Simulation summary

formula  space group  method  nearest neighbours (La–N) [Å]
La₃N₂  P-3m1, No. 164  r2SCAN+rVV10  2.48